Simulation summary

Formula	Symmetry	System	Functional	Remark	Result
In2GaPSb2	P3m1	neutral antisite Ga on the P sublattice, cell size N_atoms = 24	DFT-LDA	doubtful: the moment doesn't fit the electron count, so bands are partly filled on this k-mesh	calculated gap between filled and empty levels 0.000 eV
ScAgV2O7	C2	neutral O vacancy (site 3 of 4), 33-atom cell	DD-PBE0	-	calculated gap between filled and empty levels 1.893 eV; net spin moment of the cell 2 μB; largest spin moment on one atom 0.749 μB
Sr4IrO6	R-3c	Se atom occupying an O lattice site, 1/24 substitution	PBE0	-	calculated gap between filled and empty levels 2.110 eV; net spin moment of the cell 4 μB; largest spin moment on one atom 0.601 μB
In2AlPAs2	P3m1	Ge atom occupying an As lattice site (site 3 of 4), 1/16 substitution	TPSSh	-	calculated gap between filled and empty levels 0.000 eV
Ga2Al4AsSb5	P3m1	Pb substituting for Al (site 2 of 4), 1 in 16	DSH	-	calculated gap between filled and empty levels 0.000 eV
Sr2LuBiO6	C2/m	neutral antisite Bi on the Sr sublattice, cell size N_atoms = 30	r2SCAN+D4	-	calculated gap between filled and empty levels 0.000 eV
AgP2BiS6	P-1	Zr atom occupying a Bi lattice site, 1/4 substitution	DD-r2SCANH	-	calculated gap between filled and empty levels 1.180 eV; net spin moment of the cell 1 μB; largest spin moment on one atom 0.563 μB
kesterite CZTSe	-	Si atom occupying a Cu lattice site (site 1 of 2), 1/8 substitution	HSE06 hybrid DFT	-	calculated gap between filled and empty levels 0.000 eV
InGa2B2P5	R3m	Te atom occupying a P lattice site (site 5 of 5), 1/15 substitution	r2SCAN+SOC	-	calculated gap between filled and empty levels 0.000 eV
Mg2CuInSe4	Cm	Hf substituting for In, 1 in 6	GGA-PBEsol	-	calculated gap between filled and empty levels 0.000 eV
RaB2SnO6	R-3	neutral Ra vacancy, 40-atom cell	optB88-vdW	doubtful: the cell's symmetry or starting geometry may have kept it from a lower structure	calculated gap between filled and empty levels 0.000 eV
SiO2 (silicon dioxide)	C2/m	N atom occupying an O lattice site (site 2 of 8), 1/24 substitution	DD-RSH-CAM	-	calculated gap between filled and empty levels 7.666 eV; net spin moment of the cell 1 μB; largest spin moment on one atom 0.641 μB
SnGe6Si	Amm2	neutral antisite Ge on the Sn sublattice, cell size N_atoms = 32	B3LYP	-	calculated gap between filled and empty levels 0.155 eV
Pb3Sn3SeTe5	P2/m	-	HSE06 hybrid DFT	-	calculated gap between filled and empty levels 0.170 eV
laitakarite (Bi4Se3)	-	-	HSEsol	-	calculated gap between filled and empty levels 0.000 eV
Mo2STe3	P-6m2	neutral Mo-on-Te antisite (site 3 of 3), 36-atom cell	rVV10	-	calculated gap between filled and empty levels 0.000 eV
LiLa2FeO6	R-3	Ca atom occupying a La lattice site, 1/8 substitution	M05-2X	not the ground state	calculated gap between filled and empty levels 0.000 eV; net spin moment of the cell 13 μB; largest spin moment on one atom 3.230 μB
Sn4PtS8Se2	P3m1	Bi substituting for Se (next to 3 Pt), 1 in 6	HSE06+D3(BJ)	-	calculated gap between filled and empty levels 0.000 eV
HgSnS	P-1	neutral S self-interstitial, cell size N_atoms = 36	BLYP	-	calculated gap between filled and empty levels 0.000 eV
WSnS4	P-3m1	P atom occupying a S lattice site (site 3 of 4), 1/24 substitution	GGA-PBEsol	-	calculated gap between filled and empty levels 0.000 eV
Rb6HgS4	P63mc	Au atom occupying a Hg lattice site, 1/4 substitution	PBE0-1/3	-	calculated gap between filled and empty levels 1.989 eV; net spin moment of the cell 1 μB; largest spin moment on one atom 0.287 μB
In2Al5P2As5	R3m	S atom occupying a P lattice site (next to 1 Al and 3 In), with 25% sulfur	GGA-PBEsol	-	calculated gap between filled and empty levels 0.000 eV
In2AlAs2Sb	I-4m2	Si atom occupying an As lattice site, 1/10 substitution	GGA-PBEsol	-	calculated gap between filled and empty levels 0.000 eV
GeSi2	P63/mmc	Mg atom occupying a Si lattice site (next to 4 Si), 1/24 substitution	HSE12	doubtful: the moment doesn't fit the electron count, so bands are partly filled on this k-mesh	calculated gap between filled and empty levels 0.000 eV; net spin moment of the cell 1 μB; largest spin moment on one atom 0.085 μB